Calculated properties

formula, symmetry, case, functional, energy of formation [eV]
ZnCd₆MgS₈, "P4̄2m, #111", "neutral S vacancy (next to 3 Cd and 1 Mg), relative to the pure elements, supercell of 32 atoms", BEEF-vdW, 2.8